DFT results

HSE06 + transition-state theory with a kT/h prefactor predicts that a vacant O site near the interface of SiO2 on the (001) surface of Si0.75Ge0.25 strained to Si (5.7 Å into the amorphous SiO2 from interface 1, total charge 0, reaction: Si-Si + NH3 → Si-NH2 + H-Si) (remark: one path at one site in one model; an end point may not be fully relaxed; may include a change elsewhere in the stack; the path dips below its start; not checked against measurements) has a log10 kf (kf in s⁻¹, ZPE-corrected) at 125 °C of -0.5 and a log10 kf (kf in s⁻¹, ZPE-corrected) at 400 °C of 5.2.